First-principles data

CdMnCr₄Se₈ (No. 216) by PBEsol+DMFT => largest lasting moment of a d shell in the paramagnet 4.759 μB, largest instantaneous moment of a d shell 4.786 μB
LaZrSbO₆ (No. 149) by r²SCAN => lowest optical phonon at the zone centre (negative if imaginary) 95.83 cm⁻¹, mean lattice thermal conductivity at 300 K 5.609 W/(m K), lattice thermal conductivity across the c axis at 300 K 5.987 W/(m K), lattice thermal conductivity along the c axis at 300 K 4.854 W/(m K), mean lattice thermal conductivity at 300 K with a single isotope of each element 5.629 W/(m K)